First-principles data

| Crystal | Method | Remark | Result |
|---|---|---|---|
| non-crystalline germanium-antimony-tellurium (31 at.% Ge, 15 at.% Sb and 54 at.% Te) | r2SCAN+rVV10 | a learned potential made the glass | density 5.621 g/cm³; Young's modulus 25.6 GPa; mean coordination 2.89; mean bond length 2.782 Å; formation energy 0.0458 eV/atom |
| non-crystalline Hf33.7La3.7O41.9N20.7 | r2SCAN with HSE06's shift | a learned potential made the glass | calculated Tauc gap 3.50 eV; refractive index at 633 nm 2.353 |